Computed values

In3Ga2P2As3 (space group Cm), (010) surface, 4.1 Å film
functional: HSE06
electron affinity χ: 3.35 eV